DFT-r2SCAN run on Ca7Mg2N6 [No. 12] (remark: without LO-TO splitting) finished: highest phonon wavenumber at q = 0 (without LO–TO splitting) = 530 cm⁻¹
DFT-r2SCAN run on Ge2HfO7Sn [No. 5] finished: calculated E_g (nonpolar reference) = 0.91 eV
DFT-r2SCAN run on CoNa2S2 [No. 72] finished: phonon cutoff frequency = 341 cm⁻¹, highest longitudinal-optic mode frequency at the Brillouin zone centre = 339 cm⁻¹, mean vibrational frequency = 178 cm⁻¹, Debye temperature θ_D from the average phonon frequency = 341 K, widest phononic band gap = 24 cm⁻¹, E_ZPE = 33.0 meV/atom
r2SCAN+rVV10 run on Sr2CaSe3 [Immm], at 300 K finished: κ_L ∥ a (within one 100 nm grain) = 6.1 W/m-K, lattice thermal conductivity along the b axis within a single 100 nm grain = 6.3 W/m-K, lattice thermal conductivity κ_L of an individual 100 nm crystallite along the c axis = 5.1 W/m-K
HSE06+SOC run on AsBaF [No. 63], n-type conduction finished: thermopower S with 1e+18 carriers/cm³ at 600 K = 0 uV/K, thermopower S with 1e+19 carriers/cm³ at 600 K = 0 uV/K, thermopower S with 1e+20 carriers/cm³ at 600 K = 0 uV/K, thermopower S with 1e+21 carriers/cm³ at 600 K = 2 uV/K
r2SCAN+SOC run on N2O6Sr [No. 205], n-type conduction (remark: The electrons are so heavy that they may hop rather than move in bands, which the calculation assumes) finished: (S²σ/τ)_max at T = 300 K = 6.1 ×10¹⁰ W/(m K² s), (S²σ/τ)_max at T = 600 K = 4.8 ×10¹⁰ W/(m K² s), (S²σ/τ)_max at T = 900 K = 4.3 ×10¹⁰ W/(m K² s)
r2SCAN+SOC run on Cu2MgGeTe4 [I-42m] (remark: The undoped crystal's own electrons and holes change the coefficient by 10 μV/K or more up to 10¹⁸ per cm³ at 300 K, up to 10¹⁹ at 600 K and up to 10²⁰ at 900 K, and the second set's often at heavier doping and lower temperature too. Those values hang on the gap, and on giving electrons and holes the same relaxation time. r2SCAN usually makes a gap too narrow. HSE06 gives these bands a gap of 0.71 eV) finished: S (undoped, 300 K) = -66 uV/K, S (undoped, 600 K) = -27 uV/K, S (undoped, 900 K) = 7 uV/K
HSE06+SOC run on AlGaSb2 [No. 115] finished: n_i at 600 K = 3.9e+15 cm^-3, n_i at 900 K = 1.3e+17 cm^-3